First-principles data

HSE06+SOC predicts that an In0.1875Al0.125Ga0.6875As0.875Sb0.125/gallium arsenide heterostructure, strained to GaAs (001) has an electron barrier from the first layer into the second of 0.0637 eV, a hole barrier from the first layer into the second of 0.241 eV, a calculated first layer's gap of 1.00 eV and a calculated second layer's gap of 1.30 eV.

HSE06+SOC gives a Ga0.875Al0.125As/In0.0625Al0.125Ga0.8125As heterostructure, strained to GaAs (001) an electron barrier from the first layer into the second of -0.0447 eV, a hole barrier from the first layer into the second of -0.0354 eV, a calculated first layer's gap of 1.44 eV and a calculated second layer's gap of 1.36 eV.

HSE06+SOC predicts that a Ge0.6875Si0.3125/germanium heterostructure, strained to Ge0.6875Si0.3125 (001) has an electron barrier from the first layer into the second of 0.0925 eV, a hole barrier from the first layer into the second of -0.324 eV, a calculated first layer's gap of 0.931 eV and a calculated second layer's gap of 0.699 eV.

HSE06+SOC predicts that a Cd0.5Zn0.5Se/Cd0.375Mg0.625S0.8125Se0.1875 heterostructure, strained to InP (001) has an electron barrier from the first layer into the second of 0.474 eV, a hole barrier from the first layer into the second of 0.821 eV, a calculated first layer's gap of 1.75 eV and a calculated second layer's gap of 3.05 eV.

a dielectric-dependent hybrid+SOC predicts that a La0.5Bi0.5Ga0.5Y0.5O3/LaY0.5Ga0.5O3 heterostructure, strained to KTaO3 (001) (remark: this method failed a lab check: barrier for electrons) has an electron barrier from the first layer into the second of 2.10 eV.

HSE06+SOC predicts that Zn0.125Mg0.875S0.0625Se0.9375/Hg0.25Mg0.75S0.625Se0.375 on InP(001) has an electron barrier from the first layer into the second of -0.778 eV, a hole barrier from the first layer into the second of -0.116 eV, a calculated first layer's gap of 3.32 eV and a calculated second layer's gap of 2.43 eV.

HSE06+SOC predicts that a Mg0.375Zn0.625Se/Mg0.75Cd0.25S heterostructure, strained to GaAs (110) has an electron barrier from the first layer into the second of -0.00514 eV, a hole barrier from the first layer into the second of 1.03 eV, a calculated first layer's gap of 2.69 eV and a calculated second layer's gap of 3.71 eV.

HSE06+SOC gives In0.1875Ga0.8125N/GaN on GaN(10−10) an electron barrier from the first layer into the second of 0.483 eV, a calculated first layer's gap of 2.48 eV and a calculated second layer's gap of 3.22 eV.

HSE06+SOC gives a Ga0.125In0.875As/Ga0.375Al0.625Sb heterostructure, strained to InP0.6875Sb0.3125 (001) an electron barrier from the first layer into the second of 1.37 eV, a hole barrier from the first layer into the second of -0.345 eV, a calculated first layer's gap of 0.256 eV and a calculated second layer's gap of 1.28 eV.

HSE06+SOC gives a Cd0.5625Zn0.4375S/Mg0.125Zn0.875S heterostructure, strained to Zn0.375Mg0.625S (001) an electron barrier from the first layer into the second of 0.738 eV, a hole barrier from the first layer into the second of 0.0413 eV, a calculated first layer's gap of 2.49 eV and a calculated second layer's gap of 3.27 eV.

HSE06+SOC predicts that an aluminum nitride/Ga0.6875Al0.3125N heterostructure, strained to Al0.25Ga0.75N (0001) has an electron barrier from the first layer into the second of -1.02 eV, a calculated first layer's gap of 5.22 eV and a calculated second layer's gap of 3.87 eV.

HSE06+SOC predicts that a gallium nitride/Ga0.25Al0.75N heterostructure, strained to Al0.3125Ga0.6875N (0001) has an electron barrier from the first layer into the second of 0.902 eV, a calculated first layer's gap of 3.27 eV and a calculated second layer's gap of 4.70 eV.

HSE06+SOC gives an In0.25Al0.1875Ga0.5625As/Al0.5Ga0.5As0.75P0.25 heterostructure, strained to GaAs (001) an electron barrier from the first layer into the second of 0.270 eV, a hole barrier from the first layer into the second of 0.365 eV, a calculated first layer's gap of 1.26 eV and a calculated second layer's gap of 1.90 eV.

HSE06+SOC predicts that a gallium arsenide/GaSb0.1875As0.8125 heterostructure, strained to AlAs0.875P0.125 (001) has an electron barrier from the first layer into the second of -0.0104 eV, a hole barrier from the first layer into the second of -0.308 eV, a calculated first layer's gap of 1.31 eV and a calculated second layer's gap of 0.996 eV.

HSE06+SOC predicts that a GaSb0.9375As0.0625/Al0.8125Ga0.1875As0.4375Sb0.5625 heterostructure, strained to GaSb (001) has an electron barrier from the first layer into the second of 0.252 eV, a hole barrier from the first layer into the second of 0.483 eV, a calculated first layer's gap of 0.500 eV and a calculated second layer's gap of 1.24 eV.

HSE06+SOC predicts that GaAs/In0.25Ga0.75As on GaAs(001) has an electron barrier from the first layer into the second of -0.244 eV, a hole barrier from the first layer into the second of -0.110 eV, a calculated first layer's gap of 1.30 eV and a calculated second layer's gap of 0.950 eV.

HSE06+SOC gives a Ga0.875In0.125As/Al0.25Ga0.75As0.75Sb0.25 heterostructure, strained to GaAs (001) an electron barrier from the first layer into the second of 0.393 eV, a hole barrier from the first layer into the second of -0.216 eV, a calculated first layer's gap of 1.09 eV and a calculated second layer's gap of 1.27 eV.

HSE06+SOC predicts that a GaP0.875As0.125/Ga0.8125In0.1875As heterostructure, strained to GaAs (001) has an electron barrier from the first layer into the second of -0.272 eV, a hole barrier from the first layer into the second of -0.309 eV, a calculated first layer's gap of 1.61 eV and a calculated second layer's gap of 1.03 eV.

HSE06+SOC gives GaSb/In0.9375Al0.0625As0.75Sb0.25 on GaSb(001) an electron barrier from the first layer into the second of -0.761 eV, a hole barrier from the first layer into the second of 0.347 eV, a calculated first layer's gap of 0.589 eV and a calculated second layer's gap of 0.175 eV.

HSE06+SOC predicts that Hg0.125Zn0.4375Cd0.4375S0.4375Te0.5625/ZnTe on ZnTe(001) has an electron barrier from the first layer into the second of 0.932 eV, a hole barrier from the first layer into the second of -0.182 eV, a calculated first layer's gap of 1.24 eV and a calculated second layer's gap of 1.99 eV.

a dielectric-dependent hybrid+SOC gives SrZrO3/PbZr0.25Ti0.75O3 on BiScO3(001) (remark: this method failed a lab check: barrier for electrons) an electron barrier from the first layer into the second of -1.98 eV.

HSE06+SOC predicts that an Al0.4375Ga0.5625As0.9375Sb0.0625/Ga0.5625Al0.4375As heterostructure, strained to Al0.3125Ga0.6875As (001) has an electron barrier from the first layer into the second of 0.0156 eV, a hole barrier from the first layer into the second of 0.134 eV, a calculated first layer's gap of 1.76 eV and a calculated second layer's gap of 1.91 eV.

HSE06+SOC predicts that an In0.0625Al0.5Ga0.4375As/indium phosphide heterostructure, strained to InP (001) has an electron barrier from the first layer into the second of -0.354 eV, a hole barrier from the first layer into the second of 0.343 eV, a calculated first layer's gap of 1.40 eV and a calculated second layer's gap of 1.38 eV.

HSE06+SOC predicts that a Sn0.125Ge0.875/Si0.5625Ge0.34375Sn0.09375 heterostructure, strained to Ge0.9Sn0.1 (001) has an electron barrier from the first layer into the second of -0.116 eV, a hole barrier from the first layer into the second of 0.360 eV, a calculated first layer's gap of 0.280 eV and a calculated second layer's gap of 0.525 eV.

HSE06+SOC gives Zn0.5Cd0.5Se/Cd0.625Mg0.375S0.8125Se0.1875 on InP(001) an electron barrier from the first layer into the second of 0.179 eV, a hole barrier from the first layer into the second of 0.657 eV, a calculated first layer's gap of 1.75 eV and a calculated second layer's gap of 2.59 eV.

HSE06+SOC predicts that an Al0.5625Ga0.4375As0.625Sb0.375/indium phosphide heterostructure, strained to InP (001) has an electron barrier from the first layer into the second of -0.626 eV, a hole barrier from the first layer into the second of 0.579 eV, a calculated first layer's gap of 1.43 eV and a calculated second layer's gap of 1.38 eV.

HSE06+SOC predicts that a Cd0.8125Zn0.1875Se/Hg0.125Zn0.3125Cd0.125Mg0.4375Se heterostructure, strained to InP (001) has an electron barrier from the first layer into the second of 0.435 eV, a hole barrier from the first layer into the second of 0.276 eV, a calculated first layer's gap of 1.46 eV and a calculated second layer's gap of 2.17 eV.

HSE06+SOC gives an AlSb0.25As0.75/GaSb0.3125As0.6875 heterostructure, strained to GaAs (001) an electron barrier from the first layer into the second of 0.0725 eV, a hole barrier from the first layer into the second of -0.569 eV, a calculated first layer's gap of 1.41 eV and a calculated second layer's gap of 0.909 eV.

HSE06+SOC gives AlAs0.25P0.75/AlAs on GaAs(001) an electron barrier from the first layer into the second of 0.348 eV, a hole barrier from the first layer into the second of -0.247 eV, a calculated first layer's gap of 1.87 eV and a calculated second layer's gap of 1.97 eV.

HSE06+SOC predicts that an Al0.375In0.625As/GaSb0.6875As0.3125 heterostructure, strained to InP (001) has an electron barrier from the first layer into the second of 0.237 eV, a hole barrier from the first layer into the second of -0.733 eV, a calculated first layer's gap of 1.15 eV and a calculated second layer's gap of 0.652 eV.

HSE06+SOC predicts that a GaP0.5625As0.4375/Ga0.8125Al0.1875As heterostructure, strained to GaAs (001) has an electron barrier from the first layer into the second of -0.128 eV, a hole barrier from the first layer into the second of -0.0483 eV, a calculated first layer's gap of 1.71 eV and a calculated second layer's gap of 1.53 eV.

HSE06+SOC gives a silicon/Ge0.46875Si0.53125 heterostructure, strained to Si0.75Ge0.25 (001) an electron barrier from the first layer into the second of 0.324 eV, a hole barrier from the first layer into the second of -0.365 eV, a calculated first layer's gap of 0.961 eV and a calculated second layer's gap of 0.920 eV.